[DFT-r2SCAN] Sc₃Pt₂Sn₃ in P6₃/mcm, No. 193: ρ_calc = 9.01 g/cm3, energy of cohesion = 4.75 eV atom⁻¹, density of states at the Fermi level = 0.617 per eV per atom
[DFT-r2SCAN] Li9Mg3Ir4 in P-43m, no spin: heat of formation = -0.09 eV atom⁻¹
[vdW-DF3-opt2] Bi₈Te₃ in R3̄m, No. 166: ρ_calc = 8.84 g/cm3, E_hull (compound itself excluded from the hull) = 15 meV per atom, density of states at the Fermi level = 0.05 per eV per atom
[DFT-r2SCAN] Zr₆Fe₁₄Co₈Zn in Fm3̄m, No. 225: heat of formation = -0.18 eV atom⁻¹
[DFT-r2SCAN] FeNiP in Pnma, No. 62: heat of formation = -0.34 eV atom⁻¹
[DFT-r2SCAN] BaNiP in P6₃/mmc, No. 194: modulus of rigidity = 36 GPa, Young's modulus (Y) = 92 GPa
[DFT-r2SCAN] U3P2S in P-3m1 (remark: the crystal is unstable): negative of the reaction energy with ice = 2.86 eV per molecule
[r2SCAN+rVV10] ZrTi₂N₃I₃ in Pmmn, No. 59: atomic volume = 22.1 Å^3/atom
[DFT-r2SCAN] MnNb₂O₇ in C2/c, No. 15: net magnetic moment μ = 0.00 μB/atom
[DFT-PBE] MnS₃ in Pnma, No. 62: heat of formation = -0.21 eV atom⁻¹
[r2SCAN+U] La₄Cr₂O₄I₉ in C2/m, No. 12: heat of formation = -2.15 eV atom⁻¹
[DFT-PBE] LuCu₅S₄ in P2/c, No. 13: theoretical smallest valence-to-conduction band separation at the same k-point = 1.06 eV